Simulation summary

compound	space group	system	theory	remark	smallest-magnitude principal value of the ¹⁷⁷Hf hyperfine tensor [MHz]	hafnium-177 hyperfine interaction tensor eigenvalue with the middle absolute value [MHz]	¹⁷⁷Hf A-tensor eigenvalue of largest magnitude [MHz]
monoclinic HfO2	P21/c	F on O's site next to interstitial H, charge +1, spin 1/2, on the O site with 3 Hf at a mean 2.08 Å, about C1 symmetry, nucleus: Hf with 7 O at 2.10 to 2.23 Å and 1 H at 2.34 Å, with the most spin	HSE	hardly checked against measurements for such a metal; this charge is never the stable one; the orbital term is left out, and may be large; the isotropic part lacks core polarization	3.81	-14.1	-22.6
ordered Hf0.5Zr0.5O2	Pc, No. 7	O vacancy (V(O)), polar orthorhombic phase, Hf and Zr in alternate (001) planes, charge -1, spin 1/2, on the O site with 2 Hf and 2 Zr at a mean 2.19 Å, about C1 symmetry, nucleus: Hf with 6 O at 2.05 to 2.21 Å, 3.26 Å from the atom with the most spin	HSE	hardly checked against measurements for such a metal; the isotropic part lacks core polarization	-2.05	-10.6	-15.9
zircon-type hafnium orthosilicate	-	oxygen–hafnium divacancy (V(O)–V(Hf)), charge -3, spin 1/2, about Cs symmetry, nucleus: Hf with 8 O at 2.11 to 2.26 Å, 3.65 Å from the atom with the most spin	HSE	the isotropic part lacks core polarization	29.0	29.2	35.7